{"compound": "half-Heusler HfPdSn", "method": "PET-OMat-S (machine-learned potential)", "enthalpy of formation [eV/atom]": -0.72}
{"compound": "Y3AlC", "space_group": "Pm-3m", "method": "PBEsol", "enthalpy of formation [eV/atom]": -0.45}